Simulation summary

Formula, Case, Method, Remark, Result
vacant O site near the amorphous Al2O3/monolayer WSe2 interface, 1.7 Å into the amorphous Al2O3 from interface 1, HISS, one site in one model; a metastable level in HSE06; a lower structure may be missing; the same calculation in HSE06 missed its lab check, ε(+2/+1) − E_VBM (monolayer WSe2) 0.52 eV
vacant O site near the amorphous HfO2/monolayer WSe2 interface, "4.6 Å into the amorphous HfO2 from interface 1, at a site bonded to 4 Hf", HSE06+D3(BJ), one site in one model; a lower structure may be missing; this method missed its lab check, "ε(+2/0) − E_VBM (monolayer WSe2) 1.73 eV; ε(+2/0) below the CBM of monolayer WSe2 0.02 eV; (+2/0) charge transition level above the VBM of amorphous HfO2 4.07 eV; E_C − E_t (+2/0, a-HfO2) 1.48 eV"